## InPd8Mn2 [C2/m, No. 12]
r²SCAN results
shear modulus G: 55.3 GPa
Young modulus: 149 GPa
Poisson ratio: 0.34
volumetric mass density: 10.6 g cm⁻³
bulk modulus B: 158 GPa
universal anisotropy index A^U: 0.92